DFT results

When rhombohedral Al1 La2 O6 Sc1 (No. 148) (+2% biaxial strain in the (0001) plane, other dimensions held) is calculated with PBEsol, the hole effective mass (harmonic mean over directions) is 0.979 m0, the strain energy E_s is 12.11 meV atom⁻¹ and the average of the two in-plane principal stresses (tension taken as positive) is 8.201 GPa.
When monoclinic Cl16 Ga4 Hg11 P4 (No. 12) (+1% uniaxial strain along [001]) is calculated with r2SCAN+D4, the hole effective mass (harmonic mean over directions) is 7.916 m0.